DFT results

## Si27C18O45H54 model of organosilicate glass (SiCOH) with a methyl-to-silicon ratio of 2:3, reaction Si-O + H2S → Si-SH + H-O of one molecule with one Si-O bond, representative scissile bond of 1.62 Å, attacked Si center bearing 3 O and 1 C, departing O 2-fold coordinated by Si with a bond angle of 150°
r2SCAN+rVV10 results
remark: this method missed its lab check on reaction energies; the glass is a bond-switching model
net reaction energy E_rxn (reference: molecule in vacuum and empty glass matrix, negative values favorable): 0.90 eV

## 3C-silicon carbide [F-43m, No. 216], Ba incorporated on the Si sublattice, net charge: +2, number of unpaired electrons: 4
PBEsol results
remark: one k-point may split these falsely by several percent
minimum principal value of the onsite force-constant tensor Φii of the barium atom: 12.7 eV/Å²
intermediate principal on-site spring constant k_mid of barium: 12.7 eV/Å²
largest eigenvalue of the on-site force-constant matrix of Ba: 13.2 eV/Å²

## zinc-blende GeSi [F-43m], interstitial H, ordered model, charge +1, no free-carrier scattering, 1e20 defects/cm³
PBEsol (partly with r2SCAN force constants) + T-matrix and Boltzmann transport results
remark: the same calculation in r2SCAN missed its lab check on dopants that give free carriers; the real, disordered material conducts heat much less well; rough, as an atom is too loosely held to be harmonic
average phonon-defect scattering rate at 0.5 THz: 0.0033 ns⁻¹
average phonon-defect scattering rate at 1 THz: 0.069 ns⁻¹
average phonon-defect scattering rate at 1.5 THz: 1.8 ns⁻¹
average phonon-defect scattering rate at 2 THz: 80 ns⁻¹
average phonon-defect scattering rate at 3 THz: 35 ns⁻¹
average phonon-defect scattering rate at 4 THz: 18 ns⁻¹

## β-silicon nitride, P–H complex (P(Si)–H(i)), charge +1, spin 1/2, about C1 symmetry, nucleus: P with 4 N at 1.65 to 1.66 Å, part of the defect, 3.11 Å from the atom with the most spin
r2SCAN on HSE06 geometries results
remark: this charge is never the stable one; the isotropic part lacks core polarization
isotropic hfcc a(³¹P): 1.82 MHz
axial hyperfine parameter b of phosphorus-31 (with A∥ = a + 2b): 1.71 MHz